Calculated properties

diamond-cubic Ge (Fd-3m), As on Ge's site next to interstitial F, in its lowest form at each charge by DFT-HSE06 → formation energy relative to the unstrained crystal at -1.5% hydrostatic volume strain, defect charge 0 61 meV, formation energy relative to the unstrained crystal at +1.5% hydrostatic volume strain, defect charge 0 -59 meV, change in defect formation energy at -2% biaxial strain in the (001) plane, most favorable orientation, charge state 0 105 meV, change in defect formation energy at +2% biaxial strain in the (001) plane, most favorable orientation, charge state 0 -104 meV, strain-induced shift in formation energy for the lowest-energy defect orientation, uniaxial stress along [110], -1% strain, q = 0 22 meV, strain-induced shift in formation energy for the lowest-energy defect orientation, uniaxial stress along [110], +1% strain, q = 0 -30 meV
RuAl (#221), suspended (110)-oriented film, 2.95 nm in thickness,, 14 atomic layers thick, [1-10] transport direction, T = 300 K by PBEsol + non-self-consistent spin-orbit coupling on rescaled r2SCAN geometries (remark: not checked against measurements; functionals differ widely on its moments) → ballistic conductance per unit width at E − EF = -0.2 eV 36.4 G₀/nm, ballistic conductance per unit width at E − EF = -0.1 eV 34.5 G₀/nm, ballistic conductance per unit width at E − EF = +0.1 eV 30.6 G₀/nm, ballistic conductance per unit width at E − EF = +0.2 eV 27.8 G₀/nm
Si(111):H, reaction BCl3(g) + H* → BCl2* + HCl(g) (exchange with a surface group; the two bonds swap partners) at a surface Si atom, lateral cell size 1.15 nm² by r2SCAN+rVV10 → ΔZPE (adsorbed reactants → transition state) -0.07 eV, zero-point vibrational energy (ZPVE) correction to the transition state energy with respect to the isolated reactants -0.06 eV, ZPE correction to E_ads (before reaction) 0.01 eV, ΔZPE (separated reactants → separated products) -0.05 eV
HI adsorbed on Ni/Si-terminated NiSi(010) (axes b < a < c) by detailed balance with unit sticking on optB88-vdW//rev-vdW-DF2 (remark: the same calculation in rev-vdW-DF2 missed its lab check on binding energies) → log10(k_des/s⁻¹) at 200 °C 10.5, log10(k_des/s⁻¹) at 300 °C 11.2, log10(k_des/s⁻¹) at 400 °C 11.6
dried a-SiO2 with strained, exposed Si atoms and 1.4 free OH groups per nm², O atom (bonded to Mo) of intact adsorbed MoOCl4, coverage 0.69 × 10¹⁴ cm⁻² by r2SCAN on r2SCAN+rVV10 geometries (remark: one small patch, and a learned potential made the glass; the surface is metastable, as it has a lower form; at best metastable, as a reacted form is lower; less sure, as electrons probably drifted into a level that the hole pulls down) → Q_Bader of O (final state, incl. core-hole charge) -0.45 e, core-hole-induced increase in the adsorbate's Bader electron count (overestimates CT) 0.28
InGaZnO4 in a low-density amorphous state at 5.24 g/cm³, O atom (neighbours Zn at 1.86 Å (which has 3 O), Zn at 1.92 Å (4 O), In at 2.11 Å (5 O); 3.58 Å from the defect) at an O vacancy (charge +1; the missing O was bonded to 2 Ga and 1 Zn; nearest metals Ga at 1.8 Å, Ga at 1.8 Å, Zn at 2.1 Å, Zn at 2.9 Å and Zn at 3.6 Å) by HSE06 on r2SCAN geometries (remark: not checked against measurements; a learned potential made the glass; the structure isn't a minimum in HSE06; this form is never the stable one in HSE06) → Fermi contact coupling A_iso of ¹⁷O -32.3 MHz, principal ¹⁷O hyperfine coupling constant of smallest magnitude -21.4 MHz, principal ¹⁷O hyperfine coupling constant of intermediate magnitude -21.8 MHz, ¹⁷O hyperfine coupling Azz (largest-magnitude principal value) -53.8 MHz
GaAl7N8 (#8), point defect Y(Al), atomically ordered alloy, substitution at the 2a Wyckoff site, 4 neighbouring N atoms, average site–N distance 1.90 Å by DD-RSH-CAM → emission FWHM at room temperature for electron capture in charge state +1 0.57 eV
trivalent germanium center back-bonded to three silicon atoms near the SiO2/Si0.75Ge0.25(001) interface (relaxed Si0.75Ge0.25), 0.5 Å into the Si0.75Ge0.25 from interface 2, total charge 0, reaction: Ge• + H2 → Ge-H + H by r2SCAN+rVV10 (remark: one path at one site in one model; the end was held apart, and is no minimum; the same calculation in HSE06 missed its lab check) → reaction energy ΔEr (EFS − EIS) 1.41 eV
O transfer from adsorbed cyclo[CH(O)CH2CH2CHCHCH2CH2CH] to the Ru(0001) surface to form adsorbed cod, cod: 1,5-cyclooctadiene by optB88-vdW//rev-vdW-DF2 (remark: the same calculation in rev-vdW-DF2 missed its lab check) → forward activation barrier from the adsorbed reactant 0.57 eV
Al0.67Sc0.33N in the flat-layer P6_3/mmc-type hexagonal structure (planarity imposed), 8.33% of cation sites occupied by La, epitaxial constraint: wurtzite-phase (0001), biaxial strain +1%, single quasirandom configuration, Al28Sc16La4N48 by DFT-r2SCAN (remark: not checked against measurements) → lattice constant a 3.367 angstrom, lattice constant c 4.661 angstrom
Zn(ads) on Mo(110) by rev-vdW-DF2 → ΔE_ZPE upon adsorption 0.02 eV, q_Bader(ads) -0.06 e, adsorbate-induced work function change, one adsorbate per 1.12 nm² -0.18 eV, highest harmonic vibrational frequency of the adsorbate 153 cm^-1
one Mo interstitial in carbon-doped oxide (SiCOH) with a methyl-to-Si ratio of 1/3, εF = Eg/2, referenced to the VBM by HSE06 on r2SCAN geometries (remark: not checked against measurements; the glass is a bond-switching model; a higher charge may be more stable) → preferred charge state 1 e
reactant complex of the gas-phase oxidative addition Ru(cymene) + SiH2Cl2 → Ru(SiH2Cl)(cymene)Cl, triplet; cymene: p-cymene by PW6B95-D3(BJ)//ωB97X-D3(BJ) (ωB97X-V for some structures) (remark: not checked against measurements) → 298 K enthalpy referenced to the isolated reactants -21.5 kJ/mol
gaseous tris(N,N'-diisopropylformamidinato)yttrium (Y(iPr-fmd)3), Y atom (bonded to 6 N and 3 C), free gas-phase molecule by HSE06 ΔSCF on r2SCAN+rVV10 geometries (remark: its lab check passed, but lacked some of these elements; its calibration, in a metal, may not carry over; less sure for a transition metal in a compound) → Y 3d5/2 BE (vs. E_vac, one-point calibration to experiment) 162.32 eV
gaseous Ge2⁻, doublet, anion of: digermanium by ωB97X-D3(BJ) → ZPE correction 0.022 eV, harmonic wavenumber (ωe) 362 cm^-1
Mo((CH3)3CN)2(HN(CH3)2)(N(CH3)2)N adsorbed on Mo/N-terminated β-Mo2N(001) by rev-vdW-DF2 → q_Bader(ads) -1.68 e, adsorbate-induced work function change, one adsorbate per 1.62 nm² -1.23 eV, highest harmonic vibrational frequency of the adsorbate 3416 cm^-1
amorphous In-Ga-Zn oxide (In:Ga:Zn = 1:3:6), O atom (bonded to 1 In and 3 Zn; 3.06 Å from the defect) at interstitial H (charge -1; as a hydroxyl; nearest metals Zn at 2.5 Å, Zn at 2.6 Å, Zn at 2.7 Å, Ga at 2.8 Å and Ga at 2.8 Å) by DFT-r2SCAN (remark: such values missed their lab check; a learned potential made the glass; metals trap two of the electrons, and in HSE06 such forms are almost never as stable as charge +1) → ¹⁷O NMR quadrupolar coupling parameter C_Q -1.74 MHz, asymmetry parameter of the nuclear quadrupole interaction 0.74
aqueous conversion of [RuO2F(OH)(H2O)] (trigonal bipyramidal, triplet) to [RuOF(OH)3] (trigonal bipyramidal, singlet), balanced with H2O(l) by ωB97M-V/SMD//B3LYP-D4 with 12 explicit outer waters and a learned potential's vibrations (remark: not checked against measurements; unsure by about 10 kJ/mol) → standard-state Gibbs free energy change (25 °C) 39.0 kJ/mol
ordinary-density a-SiO2 from a bond-switching model, with one extra Cu atom, εF = Eg/2, referenced to the VBM by r2SCAN+rVV10 on r2SCAN geometries (remark: not checked against measurements; the glass is a bond-switching model) → preferred charge state 1 e
the gas-phase reaction Ti(OMe)4(NH3) → Ti(OMe)4 + NH3 by PBE0-D3(BJ) → Ti-N bond distance to the departing ligand in the reactant complex 2.296 angstrom, Wiberg-Mayer bond order to the leaving group (total) 0.28, reciprocal of the compliance constant of the bond that breaks 77 N/m, sum of Bader atomic charges over the leaving ligand in the reactant 0.09 e, electronic dissociation energy to unrelaxed fragments 93 kJ/mol
aqueous cleavage of the Zn-O bond of Zn(OH)(H2O)2-OZn(OH)(H2O)2 (a cluster model of an oxide of In, Ga, Zn or Sn, such as IGZO or ITO) by oxalic acid, 3 additional explicit waters, etchant concentration 1 mol/L, via initial coordination of the entering group to the metal by ωB97M-V/SMD//B3LYP-D4 (remark: this method missed its lab check; the metal has fewer neighbors than in many solids, so may react far more easily than its film; the metal may hold too few waters; ωB97M-V's barriers on metals are below measured ones; forms with a further bridge, which can be much lower, were left out) → gas-phase electronic energy component of the Gibbs free energy of activation at 25 °C 18.5 kJ/mol, continuum solvation component of the Gibbs free energy barrier at 25 °C 17.4 kJ/mol, zero-point vibrational energy (ZPVE) contribution to the Gibbs energy of activation at 25 °C -6.0 kJ/mol, thermal enthalpy contribution to the Gibbs free energy of activation at 25 °C -1.4 kJ/mol, entropy term (-TΔS) of the free energy barrier at 25 °C 0.5 kJ/mol
amorphous In-Ga mixed oxide with a molar In-to-Ga ratio of 1:1, In atom (bonded to 6 O at 2.10 to 2.37 Å), quenched sample no. 3, free of defects by DFT-r2SCAN (remark: such values missed their lab check, which had only other elements; a learned potential made the glass) → ¹¹⁵In quadrupole coupling C_Q (eQV_zz/h) 191 MHz, asymmetry parameter of the nuclear quadrupole interaction 0.87
dissociation of adsorbed CH3NC(CH2)NCH3 into adsorbed CH3NCNCH3 and CH2 on the Si-terminated CoSi2(111) surface precovered with 16.1 silicon atoms per nm², lateral cell area: 1.12 nm² by RPBE//rev-vdW-DF2 (remark: the barrier may be too high, as the path starts above the reactants' lowest state; the surface itself rearranges) → forward activation barrier from the adsorbed reactant 1.86 eV, reverse barrier referenced to the products adsorbed separately 1.05 eV
Cl on O's site in amorphous In-Ga-Zn oxide (In:Ga:Zn = 1:1:2), at an O site originally bonded to Ga at 1.90 Å, Zn at 2.08 Å, In at 2.09 Å, Zn at 2.25 Å by HISS (remark: a learned potential made the glass; not checked against measurements; one site in one model) → ΔE for filling V_O with ½Cl2 (q = 0 → +1, EF = E_CBM, negative if favorable) -1.29 eV, ΔE for filling V_O with ½Cl2 (q = +2 → +1, EF = E_CBM, negative if favorable) -2.10 eV
Al self-diffusion along the Σ5 (310)[001] symmetric tilt boundary in fcc Al by RPBE (remark: the same calculation in r2SCAN missed its lab check) → diffusion barrier of the Al vacancy along [001] 0.29 eV, diffusion barrier of the Al vacancy along [1-30] 0.42 eV, Al self-interstitial migration energy along [001] 0.16 eV, Al self-interstitial migration energy along [1-30] 0.45 eV
gaseous In(CF3), name: (trifluoromethyl)indium by B2GP-PLYP-D3(BJ)//ωB97X-D3(BJ) (remark: not checked against measurements) → VIE 8.76 eV, AIE 8.02 eV, E(neutral) − E(anion) with both at the neutral equilibrium geometry 0.65 eV, EA_ad 0.73 eV, VDE of the anion 0.78 eV
β-Si3N4(0001) with 6.0 F and 6.0 NH per nm², C atom (in C4H10AlO; bonded to 3 H and C; one of 2 alike) of reacted AlMe2(OiPr) (split into C4H10AlFO (with F from the slab, on F) and CH3 (on Si)), coverage 0.67 × 10¹⁴ cm⁻² by HSE06 ΔSCF on r2SCAN+rVV10 geometries (remark: not checked against measurements; other products may be lower) → C 1s BE shift from gas-phase Al(CH3)2(OiPr) (reference atom: C bonded to 3 H and C) -0.82 eV
layered hexagonal AlN (layers constrained to be planar) co-doped with 8.33% Be on the cation sublattice and 8.33% O on the anion sublattice, relaxed lattice parameters and positions (zero stress), one Al44Be4N44O4 SQS, no configurational averaging by HSE06 on r2SCAN+rVV10 geometries (remark: not checked against measurements) → energy above the wurtzite phase 219.4 meV per formula unit
Ti_Nb substitutional defect in amorphous NbN, mean value over the sites sampled by RPBE on r2SCAN geometries (remark: not checked against measurements; a learned potential made the glass; sites were chosen for an easy hop of the host's atom) → E_bind to an adjacent Nb vacancy (> 0 for attraction) 0.00 eV, migration barrier into a neighboring Nb vacancy 1.08 eV, activation energy of the vacancy hop relative to that of Nb itself (difference in barriers minus vacancy binding) -0.36 eV
electron-impact fragmentation of SnF4(OH2) gas into the cation SnF3(OH2)⁺ and the atomic anion F⁻ by r2SCAN-D4//ωB97X-D3(BJ) (remark: not checked against measurements) → thermochemical threshold at 0 K 9.74 eV
cubic BAs (#216), point defect Fe(i) by r2SCAN with HSE06 band edges (remark: a lower state may be missing) → maximum stable charge state, q_max 1 e, lowest thermodynamically stable charge state 0.00 e
zinc-blende GaAs (#216), As(Ga)–N(As) center, charge 0, atom: As with 3 As at 2.49 Å and 1 N at 3.00 Å, part of the defect by DFT-r2SCAN → ground-state q_Bader(As) 0.18 e, Δq_Bader(As) relative to the pristine bulk 0.85 e